Computed values

| Compound | System | Theory | Remark | Valence band maximum below the vacuum level [eV] |
|---|---|---|---|---|
| ZnSnO2 | sheet | HSE06@PBE | - | 5.96 |
| MoS3 | sheet | HSE06@PBE | - | 7.09 |
| InCl₃ | two-dimensional crystal, lattice parameters set to InBr₃ values | rSCAN | - | 8.70 |
| AgBiCl4 | sheet, +4% uniaxial strain along a shortest lattice vector | GGA-PBEsol | - | 6.30 |
| In₂TeSe | two-dimensional crystal, +2% in-plane biaxial strain | PW91 | doubtful | 5.46 |
| GaSe | two-dimensional crystal, uniaxial strain of +1.6% parallel to the shortest primitive vector, no Poisson relaxation | HSEsol | - | 6.40 |
| BiSbSeTe₂ | two-dimensional crystal, lattice parameters set to InSbSeTe₂ values | HSE03 | doubtful | 5.31 |
| Hf₂ZrSe₆ | two-dimensional crystal | GGA-PBEsol | - | 5.47 |